Formula  Case  Method  Remark  Al 3p contribution to the orbital occupied by the extra electron in the rearranged anion [%]  Al 3s contribution to the orbital occupied by the extra electron in the rearranged anion [%]  C 2p contribution to the orbital occupied by the extra electron in the rearranged anion [%]  H 1s contribution to the orbital occupied by the extra electron in the rearranged anion [%]  RMS radius of the excess-electron orbital in the rearranged anion [Å]
gaseous AlCpH2  name: (cyclopentadienyl)dihydridoaluminium  ωB97M-V//ωB97X-D3(BJ)  the ion is at best metastable  67  13  9  6  2.3